Simulation summary

* gallium(III) nitride (GaN) (P6_3mc, No. 186), I1 stacking fault on (0001), 3% tensile strain normal to the plane, including the work done against the constant normal stress: PBEsol on r2SCAN geometries (remark: not checked against measurements) fault energy per unit area 16.9 mJ/m²
* InSb (F-43m), coherent twin boundary on (111), a rotation twin, under 2% tensile biaxial strain in the plane: r²SCAN (remark: not checked against measurements) fault energy per unit area 20.7 mJ/m²